Simulation summary

Crystal; Space group; Case; Functional; Remark; Result
rhombohedral intermetallic Ca₃Ni₇Be₂; No. 166; -; DFT-r2SCAN; -; volume 13.7 Å^3/atom
cubic intermetallic LaBi; No. 225; -; DFT-PBE; -; magnetic moment 0.00 μB/atom
Mg2Ni2GeSi; P4/nmm; -; DFT-r2SCAN; -; "calculated density 4.85 g cm⁻³; ΔE vs. competing phases 80 meV/atom; crystal binding energy relative to isolated atoms 3.91 eV/atom; D(EF) 0.52 per eV per atom"
monoclinic copper zirconium chloride (Cu₂ZrCl₆); No. 5; -; DFT-r2SCAN; -; calculated bandgap energy 1.92 eV
ThCr2Si2-type BaPd2As2; I4/mmm; (101) surface; r2SCAN+rVV10; -; surface energy per unit area 0.86 J/m²
tetragonal strontium lead fluoride (SrPbF₄); No. 129; -; r2SCAN+rVV10; -; ΔHf -3.43 eV/atom
tetragonal intermetallic MgIrPt₂; No. 123; -; DFT-r2SCAN; -; volume 14.9 Å^3/atom
monoclinic sodium zinc gallium oxide (Na₃ZnGaO₄); No. 7; -; DFT-r2SCAN; -; "calculated density 3.52 g cm⁻³; ΔE vs. competing phases 120 meV/atom; crystal binding energy relative to isolated atoms 3.76 eV/atom"
Na3TbCl6; P21/c; element: Na, temperature: 600, vacancies: 2; PET-OMat corrected by r2SCAN+rVV10, by classical dynamics; the mean slope of a curved Arrhenius plot; Arrhenius barrier E_act for Na diffusion at a vacancy fraction of 2% on Na sites, by MD with a DFT-corrected force field 0.38 eV
(110) Heusler LiNi₂Sn surface; -; ISPIN = 1; r2SCAN+rVV10; -; workfunction 4.24 eV
rhombohedral neodymium yttrium titanium oxide (Nd₃YTi₄O₁₄); No. 166; -; DFT-HSE06; 4f levels left out; calculated direct band gap 4.48 eV
(011̄2) rhombohedral LuAlCO surface; No. 166; -; DFT-r2SCAN; -; ionization potential (IP) 3.56 eV
tetragonal gadolinium yttrium platinum antimonide (Gd₃Y₂Pt₂Sb); No. 121; -; DFT-PBE; -; ΔHf -0.98 eV/atom
SnSe (dopant: Na, doping density: 10^18.85/cm³, growth: 700 °C at anion share 1); -; -; VASP (PBEsol with hybrid band edges); in holes, at the solubility limit; log10 of the maximum achievable doping in cm⁻³ 20.44
(0001) trigonal intermetallic Ba₂Sc₄Cu₁₁ surface; No. 164; -; DFT-r2SCAN; -; workfunction 2.22 eV
triclinic Re₃Se₄Cl; No. 2; -; DFT-HSE06; -; calculated direct band gap 1.91 eV